{"compound": "W2C", "space_group": "P-31m", "system": "Pd on W's site", "method": "r2SCAN", "net Bader charge of palladium [e]": -0.16, "atomic magnetic moment of palladium [Bohr magnetons]": 0, "relaxation volume ΔV_rel [Å³]": 1.4, "minimum Pd-C distance [Å]": 2.12}
{"compound": "Pd(111) (clean surface)", "system": "surface Pd atom (bonded to 9 Pd, and to O of the adsorbate; level with the adsorbate-free surface's top heavy atom; one of 6 alike) beside reacted O3 (split into O2 (on Pd) and O (on Pd)), coverage 0.95 per nm²", "method": "r2SCAN on r2SCAN+rVV10 geometries", "remark": "other products may be lower", "ground-state Bader charge of Pd [e]": 0.24, "final-state Bader charge of Pd, including the core-hole charge [e]": 0.34, "CLS_max − CLS_min for Pd 3d5/2 over like atoms (initial state) [eV]": 0.46}
{"compound": "rhodium monosilicide", "space_group": "Pnma, #62", "system": "Pd diffusion by exchange with a vacancy, on Si's site, paired with a vacancy of Si, axes b < a < c", "method": "r2SCAN", "Q_Bader(Pd), lowest-energy state [e]": -0.29, "magnetic moment of Pd in the lowest-energy state [Bohr magnetons]": 0, "relaxation volume Ω_rel of the lowest-energy state [Å³]": 1.2, "minimum Pd-Si distance in the ground state [Å]": 2.41, "minimum Pd-Rh distance in the ground state [Å]": 2.54}
{"compound": "W", "space_group": "Pm-3n", "system": "Pd migration by the vacancy mechanism, on W's site, paired with a vacancy of W", "method": "r2SCAN", "Q_Bader(Pd), lowest-energy state [e]": -1.04, "magnetic moment of Pd in the lowest-energy state [Bohr magnetons]": 0, "relaxation volume Ω_rel of the lowest-energy state [Å³]": -8.4, "minimum Pd-W distance in the ground state [Å]": 2.78}